Ba<sub>2</sub>Cu<sub>2</sub>Se<sub>2</sub>S (C2/m) by hybrid DFT (HSE06) => calculated minimum direct band gap 2.00 eV, calculated band gap including spin-orbit coupling 1.94 eV
Zn3SbI3 (Pm) by hybrid DFT (HSE06) => calculated minimum direct band gap 1.90 eV, calculated band gap including spin-orbit coupling 1.82 eV, calculated smallest direct gap including spin–orbit coupling (SOC) 1.82 eV
Rb2WCl2F4 (C2/m) by r2SCAN+U => calculated minimum direct band gap 2.71 eV, calculated band gap including spin-orbit coupling 2.69 eV
KSb<sub>2</sub>O<sub>4</sub>H<sub>2</sub>Te<sub>2</sub> (R-3) by hybrid DFT (HSE06) => calculated minimum direct band gap 0.98 eV, calculated band gap including spin-orbit coupling 0.81 eV, calculated smallest direct gap including spin–orbit coupling (SOC) 0.81 eV
CrPaO<sub>4</sub> (Pbcn) by hybrid DFT (HSE06) => calculated minimum direct band gap 4.26 eV, calculated band gap including spin-orbit coupling 4.00 eV
AgGaSnSe<sub>4</sub> (I-4) by hybrid DFT (HSE06) => calculated minimum direct band gap 1.75 eV, calculated band gap including spin-orbit coupling 1.63 eV, calculated smallest direct gap including spin–orbit coupling (SOC) 1.63 eV [measured: AgGaSnSe4 (tetragonal): band gap 1.7 eV]
Tl<sub>3</sub>MnV<sub>2</sub>F<sub>9</sub> (P-3m1) by hybrid DFT (HSE06) => calculated minimum direct band gap 2.33 eV, calculated band gap including spin-orbit coupling 2.13 eV
TlCu2AsCl6 (R-3) by hybrid DFT (HSE06) => calculated minimum direct band gap 3.11 eV, calculated band gap including spin-orbit coupling 2.94 eV, calculated smallest direct gap including spin–orbit coupling (SOC) 3.01 eV
KTlMnCl<sub>4</sub> (P2<sub>1</sub>/m) by hybrid DFT (HSE06) => calculated minimum direct band gap 5.12 eV, calculated band gap including spin-orbit coupling 4.81 eV
Ca<sub>3</sub>LaMn<sub>2</sub>Ir<sub>2</sub>O<sub>12</sub> (P1) by hybrid DFT (HSE06) => calculated minimum direct band gap 0.23 eV
Na<sub>2</sub>CeMnS<sub>4</sub> (Imma) by hybrid DFT (HSE06) => calculated minimum direct band gap 1.39 eV
RbAuI2 (R-3m) by hybrid DFT (HSE06) => calculated minimum direct band gap 4.65 eV, calculated band gap including spin-orbit coupling 3.77 eV, calculated smallest direct gap including spin–orbit coupling (SOC) 4.29 eV